Within r²SCAN+rVV10, amorphous Hf60Ti40 oxide (remark: a learned potential made the glass) is found to have a density of 7.339 g/cm³, a modulus of elasticity in tension of 138 GPa, a ⟨CN_cation⟩ of 6.11, a mean nearest-neighbour bond distance of 2.041 Å and a formation energy E_f of -3.56 eV atom⁻¹.
Within r²SCAN+rVV10, amorphous Si11Te89 (at.%) (remark: a learned potential made the glass) is found to have a density of 5.333 g/cm³, a modulus of elasticity in tension of 18.5 GPa, an average coordination number of 2.41 and a formation energy E_f of 0.0930 eV atom⁻¹.
Within r²SCAN, amorphous Co84P16 (at.%) (remark: a learned potential made the glass) is found to have a density of 8.275 g/cm³, an average coordination number of 12.2, a mean nearest-neighbour bond distance of 2.485 Å and a formation energy E_f of -0.0503 eV atom⁻¹.
amorphous (In2O3)0.5(SiO2)0.413(Al2O3)0.087 was studied in r²SCAN+rVV10 (remark: a learned potential made the glass), where its density equals 5.325 g/cm³, its modulus of elasticity in tension equals 99.7 GPa, its ⟨CN_cation⟩ equals 5.08, its mean nearest-neighbour bond distance equals 2.017 Å and its formation energy E_f equals -2.27 eV atom⁻¹.
Within r²SCAN+rVV10, amorphous Al0.39B0.38Si0.23O0.69N0.61 (remark: a learned potential made the glass) is found to have a density of 2.633 g/cm³, a modulus of elasticity in tension of 134 GPa, a ⟨CN_cation⟩ of 3.74, a mean nearest-neighbour bond distance of 1.681 Å and a formation energy E_f of -1.97 eV atom⁻¹.
Within r²SCAN+rVV10, amorphous Ge7Se93 (remark: a learned potential made the glass) is found to have a density of 4.181 g/cm³, a modulus of elasticity in tension of 11.9 GPa, an average coordination number of 2.14, a mean nearest-neighbour bond distance of 2.364 Å and a formation energy E_f of 0.0288 eV atom⁻¹.
Within r²SCAN+rVV10, amorphous (In2O3)0.389(MgO)0.292(SnO2)0.222(ZnO)0.097 (remark: a learned potential made the glass) is found to have a density of 6.161 g/cm³, a modulus of elasticity in tension of 112 GPa, a ⟨CN_cation⟩ of 5.36, a mean nearest-neighbour bond distance of 2.109 Å and a formation energy E_f of -1.95 eV atom⁻¹.
Within r²SCAN, amorphous Fe49Co23B28 (at.%) (remark: a learned potential made the glass) is found to have a density of 7.483 g/cm³, an average coordination number of 12.0, a mean nearest-neighbour bond distance of 2.406 Å and a formation energy E_f of -0.0260 eV atom⁻¹.
Within r²SCAN+rVV10, amorphous Ge25As11Te35Se29 (remark: a learned potential made the glass) is found to have a density of 4.905 g/cm³, a modulus of elasticity in tension of 18.5 GPa, an average coordination number of 2.63, a mean nearest-neighbour bond distance of 2.531 Å and a formation energy E_f of -0.0372 eV atom⁻¹.
Within r²SCAN+rVV10, amorphous Sn13Ge13Si11Te63 (at.%) (remark: a learned potential made the glass) is found to have a density of 5.269 g/cm³, a modulus of elasticity in tension of 20.7 GPa, an average coordination number of 2.81, a mean nearest-neighbour bond distance of 2.743 Å and a formation energy E_f of -0.0197 eV atom⁻¹.
amorphous Co72B9P19 (at.%) was studied in r²SCAN (remark: a learned potential made the glass), where its density equals 7.858 g/cm³, its average coordination number equals 11.6, its mean nearest-neighbour bond distance equals 2.428 Å and its formation energy E_f equals -0.120 eV atom⁻¹.
Within r²SCAN+rVV10, amorphous Hf72Si19Zr9 oxynitride with 50% N (remark: a learned potential made the glass) is found to have a density of 8.502 g/cm³, a modulus of elasticity in tension of 166 GPa, a ⟨CN_cation⟩ of 5.64, a mean nearest-neighbour bond distance of 2.087 Å and a formation energy E_f of -2.56 eV atom⁻¹.